formula	space group	theory	result
C9H18AgClN6S3	R3c	r2SCAN+rVV10	electron density of states mass 6.6 m_e; effective density of conduction states at 300 K 4.2e+20 per cm³; distance to the next conduction band 0.00 eV; hole mass 1.6 m_e; hole density of states mass 6.2 m_e; effective density of valence states at 300 K 3.9e+20 per cm³
CsAlF4	P-62m	r2SCAN+SOC	r2SCAN gap with the coupling 8.06 eV
NiSnSe4	Imma	DFT-r2SCAN	field gradient Vzz (Ni) -0.85 ×10²¹ V/m²; field gradient's asymmetry (Ni) 0.65; quadrupole coupling size (Ni) 3.34 MHz; highest NQR line (Ni) 1.78 MHz; field gradient Vzz (Sn) -2.38 ×10²¹ V/m²; field gradient's asymmetry (Sn) 0.25
Cs2Cu2F7	C2/m	r2SCAN shifted to the HSE06 gap	refractive index at long wavelengths 2.21; electronic permittivity 4.88; birefringence at long wavelengths 1.443; birefringence at 589 nm 1.722; onset of direct absorption at 1 per μm 1.13 eV; theoretical onset above band gap 0.00 eV
YPt2ZnGa2	P-3m1	DFT-r2SCAN	mean Bader charge (Y) 1.85 e; mean Bader charge (Pt) -1.50 e; mean Bader charge (Zn) 0.44 e; mean Bader charge (Ga) 0.36 e
YNiC2	Amm2	DFT-r2SCAN	unscreened plasma energy of free electrons 3.22 eV; least unscreened plasma energy over polarisations 1.89 eV; lowest plasmon 15.72 eV; interband onset 0.40 eV; sunlight absorbed by an opaque piece 58 %; daylight through a 10 nm film 35 %
Au2InSn3	Ibam	DFT-r2SCAN	colour CIELAB (L*) 86; colour CIELAB (a*) 2; colour CIELAB (b*) 1; colour CIELAB (C*) 2
LaSnTe3	C2/m	r2SCAN+rVV10	electron density of states mass 0.46 m_e; effective density of conduction states at 300 K 7.8e+18 per cm³; distance to the next conduction band 1.03 eV; hole mass 0.35 m_e; hole density of states mass 0.75 m_e; effective density of valence states at 300 K 1.6e+19 per cm³